First-principles data

[HSE06] alpha-alumina, interstitial W atom (W_i), charge +2, spin 1, about S6 symmetry, nucleus: W with 6 O at 2.08 Å and 2 Al at 2.31 Å, part of the defect and with the most spin (remark: transition-metal guests' couplings missed their lab check; much of the isotropic part may be the PAW potential's error; the PAW potential made test molecules' isotropic parts too large; the orbital term is left out, and may be large; the isotropic part lacks core polarization; in a test radical the isotropic part was over 25% off the all-electron value): principal ¹⁸³W hyperfine coupling constant (smallest in magnitude) = -190 MHz, principal ¹⁸³W hyperfine coupling constant (second largest in magnitude) = -190 MHz, ¹⁸³W principal hyperfine coupling constant of largest magnitude = -220 MHz